r2SCAN+rVV10 gives the reaction SiH4(g) + H* → SiH3* + H2(g) (exchange with a surface group; the molecule's Si atom gives one of its own H atoms to the leaving group, and takes the surface's) at a surface Si atom on H-terminated Si(001)-(2×1) (slab model with a 2.36 nm² lateral cell) a zero-point correction to the activation barrier (from the adsorbed state) of -0.13 eV, a zero-point correction to the transition-state energy (relative to the separated reactants) of -0.09 eV, a zero-point correction to the adsorption energy before reaction of 0.04 eV and a zero-point correction to the reaction energy (from the separated reactants to the separated products) of -0.10 eV.